Calculated properties

| formula | symmetry | functional | plasma frequency ω_p [eV] | RMS Fermi velocity [×10⁵ m/s] | bulk resistivity × electron mean free path [×10⁻¹⁶ Ω m²] | lowest free-carrier plasma energy [eV] | maximum Drude plasma frequency [eV] | ρ_0λ along the best axis [×10⁻¹⁶ Ω m²] |
|---|---|---|---|---|---|---|---|---|
| Pd6GaAs | P4/mmm | r2SCAN meta-GGA | 2.19 | 2.68 | 32.9 | 1.98 | 2.29 | 30.4 |
| RbAg2MoBr8 | P-1 | r²SCAN+U+rVV10 | 1.17 | 1.80 | 71.2 | 0.61 | 1.73 | 35.7 |